Calculations on the (100) surface of SrFeRhAs2 (I-4m2) (4.0 Å film) with DFT-PBEsol yield an electron work function of 4.57 eV.

Calculations on Al7Ga2W2(0 1 0) (C2/m, monoclinic) (12.2 Å thick film) with optB86b-vdW yield an electron work function of 4.17 eV.

With hybrid DFT (HSE06), we obtain for Ga2ZnSr(0 0 1) (Cmcm, orthorhombic) (13.4 Å thick film) an electron work function of 2.23 eV.

Calculations on a (110) thin film of AlNiSc2 (t ≈ 9 Å, outermost Al atoms replaced with Mg) with DFT (r2SCAN) yield an electron work function of 3.97 eV.

With MS1, we obtain for Sn4CuAu2Co(11-20) (P3m1, trigonal) (10.3 Å thick film) an electron work function of 4.49 eV.

Calculations on zircon-type CrEuO4(1 0 0) (7.3 Å thick film) with DFT (r2SCAN) yield an electron work function of 4.77 eV.

Calculations on the (10-10) surface of Y3PtAu2In3 (P-62m) (19.9 Å film) with DFT-PBEsol yield an electron work function of 3.59 eV.

Calculations on a (11-20) thin film of Al3CuNi (thickness ≈ 8 Å) with vdW-DF2 yield an electron work function of 4.52 eV.

Calculations on Ni3W(0001) (P63/mmc, hexagonal) (8.4 Å thick film) with DFT (r2SCAN) yield an electron work function of 5.20 eV.

Calculations on a (110) film of Sc2NiGa (about 9 Å thick (on the ordered crystal's own axes)) with HISS yield an electron work function of 3.72 eV.

Calculations on Y2La3(10-11) (R-3m, rhombohedral) (9.3 Å thick film) with r2SCAN+SOC yield an electron work function of 3.07 eV.

Calculations on a (10-10) thin film of InRuSc (around 11 Å in thickness, indices relative to the ordered structure's axes, outermost In exchanged for Si) with optB88-vdW yield an electron work function of 4.47 eV.

Calculations on the (1 1 0) face of tetrataenite (NiFe) (3.5 Å thick film) with mBEEF yield an electron work function of 4.57 eV.

With optB88-vdW, we obtain for Zn4Rh2Y(1 0 0) (P42/mnm, tetragonal) (11.0 Å thick film) an electron work function of 4.31 eV.

Calculations on the (010) surface of TiIrGe (Pnma) (5.9 Å film) with DFT (r2SCAN) yield an electron work function of 4.43 eV.

With r2SCAN+SOC, we obtain for In3Ag3Mg(10-11) (R-3, rhombohedral) (12.7 Å thick film) an electron work function of 4.11 eV.

With DFT (LDA), we obtain for a (001) thin film of Ni5GeAs2 (around 11 Å in thickness, indices relative to the ordered structure's axes, outermost As exchanged for Sb) an electron work function of 4.65 eV.

Calculations on NiAs-type TiS(11-20) (8.0 Å thick film) with AM05 yield an electron work function of 3.63 eV.

With HISS+SOC, we obtain for GaZnTa4C2(11-20) (P-6m2, hexagonal) (4.6 Å thick film) an electron work function of 3.83 eV.

Calculations on AlPtRhMn(1 1 0) (F-43m, cubic) (6.4 Å thick film) with HLE17 yield an electron work function of 5.02 eV.

Calculations on Bi2Rh2Y(0 1 0) (Pmmn, orthorhombic) (7.1 Å thick film) with DFT-PBEsol yield an electron work function of 3.88 eV.

Calculations on the (101) surface of W2Co (I4/mcm) (11.1 Å film) with DFT (r2SCAN) yield an electron work function of 4.72 eV.

With HSE06+D3(BJ), we obtain for a 2D sheet of ReMoS3Se (Cm, monoclinic) (3-layer stack) (remark: doubtful) an electron work function of 4.25 eV.

Calculations on Al3ZnMg3(10-10) (P63/m, hexagonal) (13.7 Å thick film) with hybrid DFT (HSE06) yield an electron work function of 3.82 eV.

With hybrid DFT (HSE06), we obtain for MgCa2Sr2(1 1 0) (I4/mmm, tetragonal) (8.8 Å thick film) an electron work function of 2.71 eV.

With hybrid DFT (HSE06), we obtain for a neutral Y vacancy (13-fold site) in a sheet of Y2OBr2 (20-atom cell) (remark: doubtful) an electron work function of 4.16 eV.

Calculations on CoCuCsS2(1 0 0) (I-4m2, tetragonal) (7.7 Å thick film) with DFT-PBEsol yield an electron work function of 3.70 eV.

With DFT-PBEsol, we obtain for CuNi2Ti(1 0 0) (Pmmn, orthorhombic) (4.2 Å thick film) an electron work function of 4.63 eV.

Calculations on a (100) thin film of AlAu2Ca2 (approximately 15 Å thick, indexed in the unit cell of the ordered structure) with hybrid DFT (HSE06) yield an electron work function of 2.70 eV.

Calculations on the (001) surface of Cu4MnTe4 (I-42m) (5.9 Å film) with BEEF-vdW yield an electron work function of 4.81 eV.

Calculations on the (10-10) surface of HfN (P63/mmc) (5.4 Å film) with DFT (r2SCAN) yield an electron work function of 3.99 eV. Experimentally, HfN (Fm-3m) has a work function of 3.7 eV.

With r2SCAN+SOC, we obtain for AuZr(1 0 1) (P4/nmm, tetragonal) (12.2 Å thick film) an electron work function of 4.55 eV.